First-principles data

| compound | space group | functional | volume [Å³ per atom] |
|---|---|---|---|
| IrLa6O12 | No. 148 | r2SCAN | 16.0 |
| WC-type molybdenum monocarbide | - | r2SCAN | 10.3 |